rock-salt calcium monosulfide (Fm-3m, no. 225) by r²SCAN -> average electron effective mass 0.42 m₀
orthorhombic barium zinc fluoride (Cmc21, no. 36) by r²SCAN+rVV10 -> average electron effective mass 0.52 m₀
trigonal SnSi4C5 (P3m1, no. 156), +0.75% (0001) biaxial strain by PBEsol -> average electron effective mass 0.33 m₀
trigonal GeBi2Sb2Te7 (P3m1, no. 156), -1.6% (0001) biaxial strain by optB88-vdW -> average electron effective mass 0.13 m₀
rhombohedral B6AlSb7 (R3, no. 146) by PBE -> average electron effective mass 0.35 m₀
trigonal Ag4ClI3 (P3m1, no. 156), uniaxial strain ε = +1% along [11-20] by PBE+D3(BJ) -> average electron effective mass 0.24 m₀
tetragonal SrPbZr2O6 (I4mm, no. 107), in the SrPbTi2O6 lattice by optB88-vdW -> average electron effective mass 0.37 m₀
cubic LaSnScTiO6 (F-43m, no. 216) by PBE (remark: doubtful) -> average electron effective mass 0.97 m₀
beta-trimagnesium diarsenide (P-3m1, no. 164) by revTPSS -> average electron effective mass 0.31 m₀
CaSrTi2O6 (Pmm2) by PBEsol -> average electron effective mass 0.59 m₀
orthorhombic aluminium oxide (Pna21, no. 33), +2.4% (010) biaxial strain, out-of-plane dimension fixed by PBE -> average electron effective mass 0.35 m₀
Ba3Ti2PbO9 (Cmmm) by PBE -> average electron effective mass 0.47 m₀
Ruddlesden-Popper Sr2ZrO4 (I4/mmm, no. 139) by BLYP (remark: doubtful) -> average electron effective mass 0.56 m₀
cubic KCdF3 (Pm-3m), at 3 GPa by r²SCAN -> average electron effective mass 0.47 m₀
orthorhombic SnGe3O8 (Immm, no. 71) by LDA -> average electron effective mass 0.19 m₀
27R-carborundum (R3m, no. 160), uniaxial strain ε = -2.4% along [1-100] by GFN1-xTB (tight binding) -> average electron effective mass 0.57 m₀; vs experiment: unstrained SiC (phase not stated): electron mass 0.6 m_e (mean value)
trigonal GeSi3 (P3m1, no. 156), -1.2% (0001) biaxial strain by PBEsol (remark: doubtful: the gap is so narrow that the bands may be inverted) -> average electron effective mass 0.27 m₀
In2Al2GaP5 (C2) by PBEsol (remark: doubtful) -> average electron effective mass 0.35 m₀
rhombohedral Ge3SiO8 (R-3, no. 148) by PBE+D3(BJ) -> average electron effective mass 0.21 m₀
tetragonal Ba2HfZrO6 (P4/mmm, no. 123), -1.6% (110) biaxial strain by SCAN -> average electron effective mass 0.50 m₀
hexagonal B2NP (P-6m2, no. 187) by LDA -> average electron effective mass 0.08 m₀
orthorhombic Pb3HfTi2O9 (Cmmm, no. 65) by r²SCAN (remark: doubtful) -> average electron effective mass 0.79 m₀
trigonal MgZnSSe (P3m1, no. 156), -1.2% (0001) biaxial strain by PBE -> average electron effective mass 0.16 m₀
W3MoSe8 (Pmm2), +1.5% biaxial strain in the (010) plane by rev-vdW-DF2 (remark: doubtful) -> average electron effective mass 0.76 m₀
rhombohedral Hf8O13 (R-3, no. 148), +1.6% (10-10) biaxial strain by PBEsol (remark: doubtful) -> average electron effective mass 0.48 m₀
monoclinic SnSiO4 (Pc, no. 7) by PBEsol -> average electron effective mass 0.62 m₀
GeHf3O8 (C2), +2.25% shear strain between [001] and [010] by PBEsol -> average electron effective mass 0.71 m₀
monoclinic Ge4SSeTe2 (Cm, no. 8) by rev-vdW-DF2 -> average electron effective mass 0.25 m₀
tetragonal In4Cl3Br (P4/mmm, no. 123) by LDA (remark: doubtful) -> average electron effective mass 0.13 m₀
CdZn4S4Se (R3m), -0.75% biaxial strain in the (0001) plane by PBEsol -> average electron effective mass 0.14 m₀
monoclinic WMoO6 (P21, no. 4), -3% (001) biaxial strain, out-of-plane dimension fixed by PBEsol (remark: doubtful) -> average electron effective mass 0.40 m₀
tetragonal Hf3ZrO8 (P-42m, no. 111), -3% strain along [001], no Poisson relaxation by GLLB-SC -> average electron effective mass 1.06 m₀